DFT results

formula & case & functional & remark & intensity-weighted harmonic frequency ΣI_iω_i/ΣI_i [cm-1] & harmonic frequency with H replaced by D [cm-1] \\
\hline
SiO₂(101) (α-cristobalite, 4.9 single silanols/nm²) & band of the rock of CH3 bonded to C (the higher in wavenumber of 2 such; 2 modes per cell) at the reacting site after the step O-H* + Hf(MeCp)2Me(OMe) → O-Hf(MeCp)2Me* + MeOH, cell covering 1.6 square nanometres & r²SCAN+rVV10 & such values missed their lab check in r2SCAN+rVV10; the product may have lower forms & 1045 & 858 \\